Computed values

transition-state theory on rev-vdW-DF2//r2SCAN+rVV10 predicts that Mo(C6H6)2 adsorbed on bare Ru(0001) surface (slab cell with a surface area of 1.01 nm²) (remark: this method missed its lab check on desorption; a structure isn't fully relaxed; crowded by its periodic images; the adsorbed molecule has a nearly broken bond) has a kB T² d ln k_des/dT for molecular desorption at 250 °C of 3.97 eV, a log10(k_des/s⁻¹) for molecular desorption at 150 °C of -30.0, a log10(k_des/s⁻¹) for molecular desorption at 250 °C of -20.9, a log10(k_des/s⁻¹) for molecular desorption at 350 °C of -14.8 and a log10(k_des/s⁻¹) for molecular desorption at 450 °C of -10.4. transition-state theory on rev-vdW-DF2//r2SCAN+rVV10 predicts that the etch step *HfCl3 + HCl(g) → *HfCl3-Cl + H (on 1 O) (HCl splitting its H-Cl bond) on chlorinated monoclinic HfO2(-111), with 2.3 terminal Cl and 6.9 bridging Cl per nm² (1.31 nm² cell) (remark: not checked against measurements; includes the strain of a crowded layer) has a log10 of the gas-surface reaction rate per open site in s⁻¹ at 1 Torr and 25 °C, gas phase as the initial state of -17.4, a log10 of the gas-surface reaction rate per open site in s⁻¹ at 1 Torr and 250 °C, gas phase as the initial state of -9.0, a log10 of the gas-surface reaction rate per open site in s⁻¹ at 1 Torr and 600 °C, gas phase as the initial state of -4.4, a log10 of the rate constant (s⁻¹) from the adsorbed state at 25 °C of -11.9 and a log10 of the rate constant (s⁻¹) from the adsorbed state at 250 °C of -2.0. hybrid DFT (HSE06) gives a Cu-for-Si substitution (Cu_Si) in 4H-carborundum (space group P63mc) (4H polytype, charge -2, spin 1/2, on the hexagonal site of Si, about Cs symmetry, nucleus: Si with 4 C at 1.82 to 1.90 Å, 3.08 Å from the atom with the most spin, mean of 4 alike) a net spin within the atom's Voronoi cell of 0.002 electrons, a spin-up minus spin-down s occupation in the atom's PAW sphere of -0.001 electrons, a p-projected spin magnetization within the atom's PAW sphere of -0.002 electrons and a d-orbital spin population in the atom's PAW sphere of 0.003 electrons. DFT (r2SCAN) gives slip by 1/2[1-10] on (111) in InAs (space group F-43m) (in the shuffle set, with 10×10²⁰ free electrons per cm³) (remark: not checked against measurements) a γus (normal and lateral relaxation) of 559 mJ/m² and a fractional slip displacement at the energy maximum, with lateral as well as normal relaxation of 0.5. r2SCAN+rVV10 gives an inhibitor layer of pivalic acid (bound by tBuCOOH + OH* → C5H9O2* + H2O) on amorphous SiO2 surface with an OH density of 4.1 nm⁻² (slab cell with a surface area of 1.45 nm²) (remark: this method missed its lab check on layers' densities and losses; one patch of a glass that a learned potential made; the slab has a lower form) a differential reaction energy per molecule between coverages of 0 and 0.7 nm⁻² of -0.32 eV, a differential reaction energy per molecule between coverages of 0.7 and 1.4 nm⁻² of -0.15 eV, a differential reaction energy per molecule between coverages of 1.4 and 2.1 nm⁻² of 0.17 eV, a differential reaction energy per molecule between coverages of 2.1 and 2.8 nm⁻² of 0.12 eV and a differential reaction energy per molecule between coverages of 2.8 and 3.4 nm⁻² of 1.29 eV. ωB97X-D3(BJ) gives gaseous Mo(O)HCl (name: chlorohydridooxomolybdenum) a net atomic charge of molybdenum in the Hirshfeld scheme of 0.69 e, a net atomic charge of oxygen in the Hirshfeld scheme of -0.31 e, a net atomic charge of hydrogen in the Hirshfeld scheme of -0.15 e, a net atomic charge of chlorine in the Hirshfeld scheme of -0.23 e, a net Hirshfeld spin population at the Mo site of 1.96 and a net Hirshfeld spin population at the O site of -0.05. HISS + transition-state theory with r2SCAN prefactors gives interstitial H in amorphous In-Ga oxide (In:Ga = 1:1) (180-atom sample no. 8) (remark: a learned potential made the glass; the activation energy is too high, to judge by measurements; the highest saddle's energy is only estimated) a log10 of the defect diffusivity in cm²/s, charge +1, 100 °C of -23.7, a log10 of the defect diffusivity in cm²/s, charge +1, 200 °C of -18.8, a log10 of the defect diffusivity in cm²/s, charge +1, 300 °C of -15.6 and a log10 of the defect diffusivity in cm²/s, charge +1, 400 °C of -13.3. DFT (r2SCAN) gives Ge on Si's site next to a vacancy of Si in diamond cubic Si (space group Fd-3m) (net spin 1 μB at charge -1 and 0 μB at charge -2, in a metastable form at charge -1) (remark: one vibration describes it poorly; one charge would lose its carrier to a band; such barriers missed their lab check, and real ones can be far lower) a height of the crossing point above the initial-state minimum in the configuration coordinate diagram, electron capture at q = -1 of 0.12 eV and a Marcus barrier for conduction-band electron capture by the -1 charge state of 0.06 eV. r2SCAN ΔSCF gives an In atom (neighbours O at 2.03, 2.08, 2.18 and 2.23 Å; H at 1.94 Å; nearest metal In at 3.06 Å; 1.94 Å from the defect) at an O vacancy holding one H (charge +1; as H on metal; the missing O was bonded to 4 In; nearest metals In at 2.2 Å, In at 2.3 Å, In at 2.5 Å, In at 2.5 Å and Ga at 3.5 Å) in amorphous InGaZnO4 of low density (5.53 g/cm³) (remark: not checked against measurements; a learned potential made the glass; without the cell's charged background, about 0.2 eV higher per unit of positive charge) an EB(In 3d) − ⟨EB(In 3d, defect-free film)⟩ of 0.46 eV. DFT (r2SCAN) predicts that an In atom (bonded to 6 O; 3.93 Å from the defect) at interstitial H (charge +1; as a hydroxyl; nearest metals In at 2.6 Å, In at 2.7 Å, In at 2.7 Å, Zn at 2.8 Å and Ga at 3.2 Å) in amorphous In-Ga-Zn oxide (In:Ga:Zn = 2:1:1) (remark: not checked against measurements; a learned potential made the glass; without the cell's charged background, about 0.2 eV higher per unit of positive charge; with the core hole its sign may differ) has an initial-state contribution to the In 1s binding energy shift from the average over In atoms in the defect-free film of -0.24 eV and an initial-state chemical shift of the In 1s XPS binding energy from the same atom's defect-free value of 0.01 eV. r2SCAN-D4//ωB97X-D3(BJ) predicts that an intermediate of the gas-phase ligand exchange Ni(CH2CHCH2)Cp + AlCl3 → NiCpCl + Al(CH2CHCH2)Cl2 (2S+1 = 1, both reactant-side and product-side bonds present) (remark: not checked against measurements; spin-contaminated) has an enthalpy change from the free reactants at 298 K of -78.8 kJ/mol. rev-vdW-DF2 gives SiH4 on an otherwise clean Re(0001) surface (intact molecule, surface coverage 0.95 nm^-2) (remark: the same calculation in r2SCAN+rVV10 missed its lab check; partly dissociated, with a bond stretched by over 18%) a binding energy to the surface (negative if bound) of -2.66 eV. HISS + one-dimensional multiphonon theory with HSE06 coupling gives N on Si's site in β-Si3N4 (space group P63/m) (net spin 0 μB at charge +1 and 1 μB at charge 0) (remark: a lower electronic state was found; the carrier changes its orbital on the way; such values missed their lab check badly, and real capture can be far faster) a hole-capture cross section of the 0 charge state at room temperature, direct multiphonon process of 1.2e-14 cm². optB86b-vdW on r2SCAN geometries predicts that Mo diffusion by exchange with a vacancy in columbium (Nb) (space group Im-3m) (substituting for Nb, as a complex with a vacant Nb site) (remark: the same calculation in r2SCAN missed its lab check on differences between solutes) has a diffusion activation energy at the equilibrium vacancy concentration of 3.92 eV and a Q at fixed vacancy concentration of 1.12 eV. transition-state theory on rev-vdW-DF2//r2SCAN+rVV10 gives the reaction C5H14NSi* + H2O → SiMe3(NMe2) + OH* at a full inhibitor layer of (dimethylamino)trimethylsilane (bound by SiMe3(NMe2) → SiC5H14N* + ½ H2; 2.0 per nm²) on bare Mo(110) surface (1.54 nm² slab cell, gas phase at 10 Pa) (remark: r2SCAN+rVV10 missed its lab check on layers' densities and losses) a log10 of the reverse rate constant in s⁻¹ at 250 °C of 4.6, an EA (Arrhenius) for volatile product desorption at 250 °C of 1.01 eV, a log10 of the desorption rate constant of the gaseous product in s⁻¹ at 250 °C of 9.3 and a log10 of the reactive sticking coefficient at 250 °C of -5.0. ωB97M-V//ωB97X-D3(BJ) predicts that the electron-attachment-induced cleavage of vapor-phase TiFCl into neutral TiCl and the atomic fluorine anion (remark: not checked against measurements) has a 0 K thermochemical threshold energy of 3.05 eV. r2SCAN+rVV10 gives the reaction Cl* + H* → HCl(g) (recombinative desorption) at the two atoms of one dimer (Si-Cl and Si-H) on otherwise clean Si(001)-2×1, with one Ge atom in the nearest like top site that isn't bonded to the site (2.36 nm² cell) a difference in zero-point energy between the separated products and the reactant state (products minus reactant) of -0.08 eV. transition-state theory on optB88-vdW//r2SCAN+rVV10 gives the reaction [C2H3O2]* + MoCl5 → Cl* + [C2H3O2]MoCl4* at a full inhibitor layer of acetic acid (bound by AcOH → C2H3O2* + ½ H2; 5.6 per nm²) on bare (100) face of TiN (1.78 nm² slab cell, gas phase at 10 Pa) (remark: not checked against measurements; each molecule is taken to wait as the bound ion; from a constrained structure, not a true saddle; its electronic state is in doubt; the adsorbed precursor is ionized, so this holds only at about one per cell; the product can fall back, so it assumes a further step that takes 1 s; with estimated vibrations) a base-10 logarithm of the per-site net rate in s⁻¹ at 250 °C, assuming no competing reactions of -6.3, a base-10 logarithm of the per-site net rate in s⁻¹ at 400 °C, assuming no competing reactions of -6.3 and a base-10 logarithm of the per-site net rate in s⁻¹ at 550 °C, assuming no competing reactions of -7.8. HSE06 on r2SCAN geometries predicts that an O atom (bonded to 1 Ga and 2 Zn; 2.66 Å from the defect) at interstitial H (charge -1; as a hydroxyl; nearest metals Zn at 2.4 Å, Zn at 2.5 Å, Ga at 2.8 Å, Ga at 2.9 Å and Zn at 2.9 Å) in amorphous oxide with a metal composition of In:Ga:Zn = 1:3:6 (remark: such values missed their lab check; a learned potential made the glass; it may ionize in a larger cell; metals trap two of the electrons, and in HSE06 such forms are almost never as stable as charge +1) has a NQCC C_Q for ¹⁷O of 4.96 MHz. HSE06 on r2SCAN geometries predicts that a-SiOₓ with x = 1.5 and one extra Mo atom (averaged over cells with only the lowest-energy site of each counted) (remark: not checked against measurements; the glass is a bond-switching model) has a charge-state transition level (2+/1+) referenced to the VBM of 0.18 eV and a charge-state transition level (1+/0) referenced to the VBM of 0.89 eV. r2SCAN-D4//ωB97X-D3(BJ) gives dissociative electron attachment to gas-phase (CH2SiH3)2 yielding SiH3CH2CH2SiH2⁻ + H (parent molecule: 1,4-disilabutane) (remark: not checked against measurements) a 0 K thermochemical threshold energy of 2.43 eV. r2SCAN+rVV10 predicts that HfCl4 adsorbed on a full inhibitor layer of acetylacetone (enol) (bound by Hacac + OH* → C5H7O2* + H2O; 3.0 per nm²), less one molecule per cell, on hydroxylated monoclinic ZrO2(-111), with 4.5 bridging OH per nm² (1.33 nm² cell) (remark: the reference layer relaxed to a lower form) has a closest approach of the molecule's Cl to any surface Zr atom of 2.82 angstrom, a shortest Hf–O distance between the molecule and an inhibitor (Hf in the molecule, O in the inhibitor) of 2.23 angstrom, a closest approach of the molecule's Hf to any surface O atom of 2.22 angstrom, a height of the precursor's Hf relative to the undisturbed layer's topmost non-H atom of -1.3 angstrom and a sum of the Bader net atomic charges over the adsorbed molecule of -0.11 e. PBE0-D3(BJ)/SMD//B3LYP-D4 predicts that the F⁻-mediated aqueous-phase reaction of H2O with the silicon cluster model Si(SiH3)(OH)2-SiH3 that breaks the Si–Si bond (3 additional explicit water molecules, 1 M etchant, associative mechanism) (remark: this method missed its lab check) has a Gibbs free energy of the reactant complex relative to the separated reactants at 25 °C of 5.0 kJ/mol, a Gibbs free energy of the first transition state (Si-O bond formation and H transfer) relative to the separated reactants at 25 °C of 72.8 kJ/mol, a free energy of intermediate 1 (adduct) at 25 °C with respect to the separated reactants of 63.8 kJ/mol, a ΔG(TS2, Si–Si cleavage) vs. separated reactants at 25 °C of 65.0 kJ/mol, a relative Gibbs energy ΔG of INT2 (bond cleaved, incoming group bound to the central atom, 25 °C, separated reactants as zero) of 39.5 kJ/mol and a ΔG‡ of TS3 (step with 2 H transfers) with respect to the separated reactants at 25 °C of 37.2 kJ/mol. r2SCAN+rVV10 + harmonic transition-state theory on rescaled rev-vdW-DF2 geometries and vibrations gives inward hopping of O at the Pd (111) facet (θ_O = 1.7 atoms/nm², lowest surface minimum → lowest subsurface minimum ≤ 2.15 Å deep) a log₁₀[k(200 °C)/s⁻¹] of -11.7, a log₁₀[k(300 °C)/s⁻¹] of -7.4 and a log₁₀[k(400 °C)/s⁻¹] of -4.4.